Calculated properties

We ran HSE06 ΔSCF on r2SCAN+rVV10 geometries on a C atom (in C3H6O2; bonded to 2 H and 2 C) of reacted EtCOOH (inserted into a surface Si-Si bond) on Si(100)-(2×1) with two H atoms per dimer, one at each end (surface coverage 0.85 nm⁻²) (remark: not checked against measurements; other products may be lower) and found that its core-level C 1s binding-energy shift (relative to C bonded to 2 H and 2 C in gaseous EtCOOH) is -1.76 eV.
When a C atom (in a molecule with no bond to the surface; bonded to 2 H, C and Si) of intact adsorbed Si(nPr)(OMe)3 on a-SiO2 (4.1 Si-CH3/nm²) (surface coverage 0.69 nm⁻²) is calculated with HSE06 ΔSCF on r2SCAN+rVV10 geometries (remark: not checked against measurements; one small patch, and a learned potential made the glass), the core-level C 1s binding-energy shift (relative to C bonded to 2 H, C and Si in gaseous Si(nPr)(OMe)3) is -0.74 eV.
We ran r2SCAN ΔSCF on r2SCAN+rVV10 geometries on a C atom (in C9H24HfN3; bonded to 3 H and N; C-N 1.46 Å) of the adsorbed product of the step Hf(NEtMe)4 → Hf(NEtMe)3* + NEtMe* on clean monoclinic HfO2(-111) surface (surface coverage 0.76 nm⁻²) (remark: not checked against measurements; the product may have lower forms) and found that its C 1s binding energy shift vs. C bound to 3 H and N in gaseous TEMAH is -0.28 eV, its initial-state contribution to the C 1s core-level shift relative to C bonded to 3 H and N in gas-phase Hf(NEtMe)4 is 0.66 eV and its C 1s final-state shift vs. C bonded to 3 H and N in TEMAHf vapor is -0.94 eV.
When a C atom (in C11H24N3Zr, which has no bond to the surface; bonded to 3 H and N; C-N 1.45 Å; one of 5 alike) of reacted ZrCp(NMe2)3 (turned into C11H24N3Zr (with H from the slab, with no bond to the surface)) on Ru(0001) fully covered with fcc-site H (surface coverage 0.99 nm⁻²) is calculated with RPBE ΔSCF on r2SCAN+rVV10 geometries (remark: not checked against measurements; other products may be lower; the hole is probably overscreened in this small cell; a charge-transfer final state, so the main line may lie higher), the ΔEB(C 1s) relative to C bound to 3 H and N in CpZr(NMe2)3 vapor, vacuum-referenced by adding the adsorbate-free surface's work function is 0.62 eV.
We ran PBEsol ΔSCF on r2SCAN+rVV10 geometries on a C atom (in C3H9Si; bonded to 3 H and Si; one of 3 alike) of the adsorbed product of the step O-H* + SiMe3(NMe2) → O-SiMe3* + HNMe2 on am-Al2O3 with a surface OH concentration of 7.2 per nm² (surface coverage 0.90 nm⁻²) (remark: not checked against measurements; one small patch, and a learned potential made the glass; the surface is metastable, as it has a lower form; the product may have lower forms) and found that its C 1s core-level shift relative to C bonded to 3 H and one Si in gas-phase SiMe3(NMe2) is -1.12 eV.
When a C atom (bonded to H, 2 C and Zr; one of 5 alike) of intact adsorbed ZrCp(NMe2)3 on O(2×1)/Mo(110) with threefold-hollow adsorption at θ_O = 0.5 (surface coverage 0.89 nm⁻²) is calculated with RPBE ΔSCF on r2SCAN+rVV10 geometries (remark: not checked against measurements; at best metastable, as a reacted form is lower; a charge-transfer final state, so the main line may lie higher), the core-level C 1s binding-energy shift (relative to C bonded to H, 2 C and Zr in gaseous ZrCp(NMe2)3, after adding the adsorbate-free surface's work function) is -0.02 eV.
We ran r2SCAN ΔSCF on r2SCAN+rVV10 geometries on a C atom (in CH3S; bonded to 3 H and S) of reacted MeSH (split into CH3S (on Zr) and H (on O)) on hydroxylated m-ZrO2(-111) at a bridging OH coverage of 4.5 nm⁻² (surface coverage 0.75 nm⁻²) (remark: not checked against measurements; other products may be lower) and found that its core-level C 1s binding-energy shift (relative to C bonded to 3 H and S in gaseous MeSH) is -2.14 eV, its initial-state part of the C 1s shift (relative to C bonded to 3 H and S in gaseous MeSH) is -0.61 eV and its final-state (screening) part of the C 1s shift (relative to C bonded to 3 H and S in gaseous MeSH) is -1.53 eV.